Calculated properties

## ordered NiGe0.5Si0.5 in No. 11, +2.4% biaxial strain in the (001) plane
PBEsol results
mean atomic volume: 12.7 Å³ per atom

## ScGaAl2N4 in Cm
PW91 results
me*: 0.28 m_0

## germanium selenide, 2D form, +1.6% biaxial strain in its plane
HSE06@PBE results
calculated band gap Eg: 1.42 eV

## GaLi2Pt in No. 216, -3% biaxial strain in the (110) plane
optB88-vdW results
mean density of states in a window of roughly ±0.2 eV centred on EF: 0.327 states/eV per atom
average vF: 8.765 10⁵ m/s

## HfRe2 in No. 194
SevenNet-l3i5 (machine-learned potential) results
mean atomic volume: 17.4 Å³ per atom

## copper thiochromite in No. 12
PBE results
remark: not the ground state
mean density of states in a window of roughly ±0.2 eV centred on EF: 0.483 states/eV per atom
degree of spin polarisation around EF: -28.28 %
maximum atom-resolved spin moment: 1.241 μB
relative energy vs. the I41/amd polymorph: 137.7 meV/atom

## In in I4/mmm
LDA results
c44: 11.63 GPa
experimental value: C44 = 6.51 GPa (tetragonal, single crystal)

## titanium dioxide in No. 154, +0.8% biaxial strain in the (0001) plane
LAK results
E_strained − E_unstrained: 0.445 meV/atom
average in-plane stress (tensile positive): 0.501 GPa